{"compound": "Lu2GeSe", "space_group": "#166", "method": "PET-OMat-S (machine-learned potential)", "cell volume per atom [Å³/atom]": 23.6}
{"compound": "TaMoNiAl", "space_group": "#216", "system": "-0.75% uniaxial strain along [001]", "method": "r²SCAN", "density [g/cm^3]": 10.28, "average nearest-neighbor distance [Å]": 2.670, "shortest Mo–X distance (X in the first shell) [Å]": 2.670, "distance from Mo to its farthest first-shell neighbor [Å]": 2.670, "mean lateral strain ε_lat [%]": 0.238}
{"compound": "LiSc4Ir2", "space_group": "#166", "method": "rVV10", "average DOS within approximately ±0.2 eV of the Fermi level [states/eV per atom]": 0.874}
{"compound": "SrAgAs", "space_group": "#187", "method": "r²SCAN", "average DOS within approximately ±0.2 eV of the Fermi level [states/eV per atom]": 0.117, "VRH shear modulus G [GPa]": 30.27, "Young's modulus E in the Hill approximation [GPa]": 76.70, "c11 [GPa]": 124.8, "c12 [GPa]": 52.54, "c13 [GPa]": 17.52}